[BEEF-vdW] Cu3As2O8 in P-1 (remark: not the ground state): DOS within ~0.4 eV of EF = 0.177 states/eV per atom, spin polarization near the Fermi level = 12.71 %, max. atomic spin moment ms = 0.627 μB
[DFT-PBEsol] TiNi4Zn2Ge in No. 123, P4/mmm order with 67% unlike pairs: DOS within ~0.4 eV of EF = 0.618 states/eV per atom, relative energy taking the P4/mmm atomic ordering with 100% unlike-species pairs as zero = -39.47 meV/atom
[DFT-r2SCAN] Ru3GaGe2 in P6/mmm, P6/mmm order with 30% unlike pairs: DOS within ~0.4 eV of EF = 1.135 states/eV per atom
[DFT-r2SCAN] IrCoSi4 in No. 166: DOS within ~0.4 eV of EF = 0.319 states/eV per atom
[rVV10] Si2SbTe2Se in No. 6: DOS within ~0.4 eV of EF = 0.255 states/eV per atom
[DFT-PBEsol] RhGe4 in No. 152 (remark: doubtful: the average over energy may be far from the value at the Fermi level itself, and can even change the other way): DOS within ~0.4 eV of EF = 0.277 states/eV per atom
[DFT-PBEsol] Ta3Nb4Co6 in No. 166, +1.5% biaxial strain in the (0001) plane: DOS within ~0.4 eV of EF = 1.038 states/eV per atom, elastic strain energy = 7.364 meV/atom, mean in-plane stress σ∥ (positive = tensile) = 5.941 GPa
[DFT-PBEsol] V6MnCo in No. 65, P4/mmm order: DOS within ~0.4 eV of EF = 0.864 states/eV per atom
[HISS] SrMnNiGe2 in No. 5: DOS within ~0.4 eV of EF = 0.295 states/eV per atom, spin polarization near the Fermi level = 16.88 %, max. atomic spin moment ms = 3.986 μB
[DFT-r2SCAN] NiAgCu12Ge2 in No. 44, -1.2% biaxial strain in the (001) plane: DOS within ~0.4 eV of EF = 0.320 states/eV per atom, elastic strain energy = 2.786 meV/atom, mean in-plane stress σ∥ (positive = tensile) = -2.908 GPa
[DFT-PBEsol] PbSi7C3Ge5 in No. 160, at 12 GPa: DOS within ~0.4 eV of EF = 0.148 states/eV per atom
[r²SCAN+rVV10] Ti2Co2SiGe in No. 6, Pm order with 42% unlike pairs: DOS within ~0.4 eV of EF = 0.707 states/eV per atom
[DFT-r2SCAN] Y3Pt4As4 in No. 71: DOS within ~0.4 eV of EF = 0.335 states/eV per atom
[DFT-PBEsol] AgAuCu3In in No. 164, P-3m1 order with 0% unlike pairs: DOS within ~0.4 eV of EF = 0.297 states/eV per atom, configurational energy (P3m1 ordering taken as zero) = 25.43 meV/atom
[DFT-PBEsol] Ta5VRhNi in No. 1, P1 order with 58% unlike pairs: DOS within ~0.4 eV of EF = 0.940 states/eV per atom, configurational energy (Pmm2 ordering taken as zero) = 4.403 meV/atom
[DFT (LDA)] NbW3S7Se in No. 156, +1.5% biaxial strain in the (0001) plane: DOS within ~0.4 eV of EF = 0.210 states/eV per atom
[DFT-PBEsol] Mg4Ir8Al3Si in No. 221 (remark: doubtful): DOS within ~0.4 eV of EF = 0.264 states/eV per atom
[r²SCAN+rVV10] Ta3WSi2C6 in P3m1: DOS within ~0.4 eV of EF = 0.350 states/eV per atom
[DFT (LDA)] TiPt4S3Se7 in P3m1: DOS within ~0.4 eV of EF = 0.256 states/eV per atom
[MS2] Co3Ni3Ge2Si4 in Pm, at 16 GPa (remark: doubtful: the average over energy may be far from the value at the Fermi level itself, and can even change the other way): DOS within ~0.4 eV of EF = 0.434 states/eV per atom
[DFT-r2SCAN] Rh4AuMg3 in No. 141, at 7.5 GPa: DOS within ~0.4 eV of EF = 0.761 states/eV per atom
[vdW-DF-cx] ZrTi7Au2Ag2 in No. 107, +1.5% biaxial strain in the (001) plane: DOS within ~0.4 eV of EF = 0.772 states/eV per atom
[DFT-PBEsol] MnZn2Al6 in No. 190: DOS within ~0.4 eV of EF = 0.413 states/eV per atom, spin polarization near the Fermi level = 4.94 %, max. atomic spin moment ms = 0.453 μB
[r²SCAN+D3(BJ)] Au4Ga4Se7Te in No. 156: DOS within ~0.4 eV of EF = 0.480 states/eV per atom